When the etch step (*O)2SiF2 + CHF3(g) → (*O)SiF3 + *OCHF2 (CHF3 breaking the Si-O back bond) on amorphous SiO2 surface with 4.1 fluorine atoms per square nanometer (cleavage of the 1.61 Å bond of the Si initially coordinated by F at 1.56 and 1.58 Å and O at 1.60 and 1.61 Å, cell area 1.45 nm²) is calculated with r2SCAN+rVV10 (remark: one patch of a glass that a learned potential made; one site of one small amorphous model; the surface is metastable, as it has a lower form), the length of the new Si-F bond in the product is 1.57 Å and the length of the new O-C bond in the product is 1.38 Å. We ran r2SCAN+rVV10 on the etch step (*Si)(*SiH)SiF2 + HF(g) → (*SiH)SiF3 + *SiH (HF breaking the Si-Si back bond; once the site has reacted with 1 HF) on Si(110), with one H on each top Si atom (1.25 nm² cell) and found that its length of the new Si-F bond in the product is 1.59 Å and its length of the new Si-H bond in the product is 1.49 Å.